DFT results

At the HSE06 level, Hf₂AuCu (space group #123) (remark: doubtful: it includes the strain energy of another functional's geometry) shows a formation energy of -0.22 eV per atom.

At the PBEsol level, TiZrIn (space group #194) shows a formation energy of -0.26 eV per atom.

At the PBEsol level, CsZnAs (space group #129) shows a formation energy of -0.41 eV per atom.

According to r²SCAN, TaAgPtZn (space group #119) has a formation energy of -0.17 eV per atom.

At the HSE06 level, Ti₄Ta₄SiGe₃ (space group #38) shows a formation energy of -0.55 eV per atom.

According to r²SCAN, Hg₂SeTe (space group #26) has a formation energy of -0.21 eV per atom.

At the SCAN level, In₂GaAlSb₄ (space group #82) (remark: doubtful: it includes the strain energy of another functional's geometry) shows a formation energy of -0.18 eV per atom.

According to r²SCAN, CdZn₂Te₃ (space group #9) has a formation energy of -0.56 eV per atom.

According to PBEsol, In₇AlAs₈ (space group #216) has a formation energy of -0.22 eV per atom.

At the MACE-MPA-0 (machine-learned potential) level, ScZrGe₂As₂ (space group #99) shows a formation energy of -0.72 eV per atom.

According to rev-vdW-DF2, In₃Al₂As₃Bi₂ (space group #160) (remark: doubtful: it includes the strain energy of another functional's geometry) has a formation energy of -0.09 eV per atom.

At the PET-OMat-S (machine-learned potential) level, InPS₄ (space group #82) shows a formation energy of -0.39 eV per atom.